Ag3BiTe4 (C2/m), P substituting for Te (next to 4 Ag and 2 Bi), 1 in 12 by DFT (r2SCAN) → near-Fermi-level density of states (DOS, window half-width ≈ 0.4 eV) 0.443 states/eV per atom
orthorhombic AlMg5Ca6 (Immm) by DFT-PBEsol → near-Fermi-level density of states (DOS, window half-width ≈ 0.4 eV) 0.754 states/eV per atom, Hill shear modulus 16.55 GPa, E_Hill 41.62 GPa, Hill-averaged Poisson ratio 0.258, longitudinal sound velocity vl (polycrystalline) 5.237 km s⁻¹, speed of sound (shear waves, polycrystal) 2.992 km s⁻¹
hexagonal GaNbTiC (P-6m2) by r²SCAN+SOC → near-Fermi-level density of states (DOS, window half-width ≈ 0.4 eV) 0.311 states/eV per atom
monoclinic Ag4Pt8Se15S (Pm) by revTPSS → near-Fermi-level density of states (DOS, window half-width ≈ 0.4 eV) 0.463 states/eV per atom
tetragonal GaFe4Ti5 (P4/mmm), neutral Fe-on-Ti antisite defect (Fe_Ti) (site 3 of 3), 40-atom cell by DFT-PBEsol → near-Fermi-level density of states (DOS, window half-width ≈ 0.4 eV) 0.677 states/eV per atom, spin polarisation near the Fermi level 1.12 %, total magnetization of the cell 3.45 μB, highest spin magnetic moment among all atomic sites 2.329 μB
monoclinic TiZrTe4 (P2/m) by r²SCAN+rVV10 → near-Fermi-level density of states (DOS, window half-width ≈ 0.4 eV) 0.390 states/eV per atom
anticotunnite Mg2Si, Ba dopant on a Mg site (Ba_Mg) (12-fold site), 1 in 16 by rev-vdW-DF2 → near-Fermi-level density of states (DOS, window half-width ≈ 0.4 eV) 0.247 states/eV per atom
tetragonal Sn3Pd4Sr2As (P-4m2), neutral Sr self-interstitial (Sr_i), 30-atom cell by hybrid DFT (HSE06) → near-Fermi-level density of states (DOS, window half-width ≈ 0.4 eV) 0.393 states/eV per atom
orthorhombic NiPd3Mn4 (Fmmm) by BEEF-vdW → near-Fermi-level density of states (DOS, window half-width ≈ 0.4 eV) 0.563 states/eV per atom, spin polarisation near the Fermi level -46.98 %, highest spin magnetic moment among all atomic sites 3.812 μB
tetragonal Cu5YLa4 (P4/mmm), K dopant on a La site (K_La) (14-fold site), 25% K by WC → near-Fermi-level density of states (DOS, window half-width ≈ 0.4 eV) 0.933 states/eV per atom
tetragonal Ga2Ir4ScMg (P4/mmm) by HISS → near-Fermi-level density of states (DOS, window half-width ≈ 0.4 eV) 0.149 states/eV per atom
hexagonal WTaCN (P-6m2) by v2-sregTM → near-Fermi-level density of states (DOS, window half-width ≈ 0.4 eV) 0.183 states/eV per atom